Computed values

formula; case; theory; remark; result
gaseous Zr(MeCp)Me(OMe); name: methoxo(methyl)(methylcyclopentadienyl)zirconium; G0W0@ωB97X-D3(BJ)//ωB97X-D3(BJ); not checked against measurements; "IE of occupied level 7, numbered from the top with degenerate levels merged 12.8 eV; IE of occupied level 8, numbered from the top with degenerate levels merged 12.9 eV; IE of occupied level 9, numbered from the top with degenerate levels merged 12.9 eV; IE of occupied level 10, numbered from the top with degenerate levels merged 13.6 eV; IE of occupied level 11, numbered from the top with degenerate levels merged 14.6 eV; IE of occupied level 12, numbered from the top with degenerate levels merged 14.6 eV"
diamond (carbon); complex of Mg at a substitutional site and S at a substitutional site, charge -1, spin 1/2, about Cs symmetry, nucleus: S with 3 C at 1.71 to 1.84 Å and 1 Mg at 2.12 Å, part of the defect and with the most spin; DFT-HSE06; "this charge is never the stable one; probably depends on the cell's size; the isotropic part lacks core polarization"; "³³S hfcc a_iso 26.9 MHz; b(³³S) [A∥ = a + 2b] 24.7 MHz"
gas-phase reaction SnCl4 + H2O2 → Sn(OOH)Cl3 + HCl; -; ωB97X-D3(BJ); -; "r_Sn–O (new bond in product 1) 1.96 Å; MBO of the newly formed Sn–O bond in product 1 0.97; Sn Hirshfeld charge (first product) 0.61 e; H-Cl distance (new bond, second product) 1.28 Å; Mayer bond order of the second product's new hydrogen–chlorine bond 0.99"
a-InZnO (In:Zn = 1:5); Zn atom (bonded to 5 O at 1.98 to 2.23 Å), defect-free, melt-quenched sample 5; HSE06 on r2SCAN geometries; "such values missed their lab check; a learned potential made the glass"; C_Q(⁶⁷Zn) 13.7 MHz
gas-phase ion-pair formation e⁻ + Hf(NMe2)2(OH)2 → Hf(NMe2)(OH)2⁻ + NMe2⁺ (rearranged) + e⁻; -; PBE0-D3(BJ)//ωB97X-D3(BJ); not checked against measurements; thermodynamic energy threshold E_thr at 0 K 9.37 eV
fluorinated α-Al2O3(1-102), with 8.2 terminal F and 8.2 bridging F per nm²; "band of the Al-F stretch of F bonded to Al (the higher in wavenumber of 2 such; one mode per cell), 1.2 nm² supercell"; DFT-PBEsol; such values missed their lab check in r2SCAN+rVV10; harmonic frequency 920 cm-1
bare, unpassivated (100) TiN; "C atom (in C6H5CoO; bonded to H, 2 C and Co; one of 5 alike) of the adsorbed product of the step CoCp(CO)2 → Co(C5H5)(CO)* + CO*, surface coverage 0.86 nm⁻²"; r2SCAN ΔSCF on r2SCAN+rVV10 geometries; "its lab check passed, but had no case like this; the product may have lower forms"; C 1s binding energy (referenced to the Fermi level, calibrated to one measured line) 284.68 eV
OH-terminated α-cristobalite SiO2(101) bearing 4.9 single Si–OH groups per square nanometer; "C atom (in C6H18BiClSbSi2; bonded to 3 H and Si; one of 6 alike) of the adsorbed product of the step O-BiCl2* + Sb(SiMe3)3 → O-BiCl(Sb(SiMe3)2)* + SiMe3Cl (earlier: BiCl3 binds at O-H and loses Cl as HCl), surface coverage 0.61 nm⁻²"; r2SCAN ΔSCF on r2SCAN+rVV10 geometries; "not checked against measurements; the product may have lower forms"; initial-state part of the C 1s shift (relative to C bonded to 3 H and Si in gaseous Sb(SiMe3)3) 0.42 eV